First-principles data

cubic rhodium metal (Fm-3m); SevenNet-l3i5 (machine-learned potential); Hill shear modulus: 102.1 GPa; Hill Young's modulus EH: 271.8 GPa; C11: 347.2 GPa; C12: 229.4 GPa; C44: 147.6 GPa; Poisson's ratio (Hill): 0.331 [experiment: shear modulus 148.9 GPa (polycrystal, 293 K), Young's modulus 380 GPa (fcc, 298 K, annealed), C11 413 GPa (single crystal), C12 194 GPa (single crystal), C44 184 GPa (fcc, 300 K), Poisson's ratio 0.26 (fcc)]
BiSbSeTe2 (P21/m); SevenNet-0+D3(BJ) (machine-learned potential); Hill shear modulus: 11.38 GPa; Hill Young's modulus EH: 31.11 GPa
tetragonal Sr₂TiNbO₆ (P4/mmm); SevenNet-l3i5 (machine-learned potential); Hill shear modulus: 81.05 GPa; Hill Young's modulus EH: 208.6 GPa; C11: 308.7 GPa; C12: 95.05 GPa; C13: 91.60 GPa; C33: 294.0 GPa
face-centered cubic palladium; GFN1-xTB (tight binding); Hill shear modulus: 8.20 GPa; Hill Young's modulus EH: 24.15 GPa; C11: 151.1 GPa; C12: 148.8 GPa; C44: 21.95 GPa; Poisson's ratio (Hill): 0.473 [experiment: shear modulus 43 GPa (polycrystal, 298 K, coarse-grained, ultrasonic), Young's modulus 117 GPa (99.5% purity), C11 227.1 GPa (cubic, single crystal), C12 177.1 GPa (single crystal, 293 K, ultrasonic), C44 71.6 GPa (single crystal, 298 K), Poisson's ratio 0.393 (polycrystal, 291 K, pure, cast)]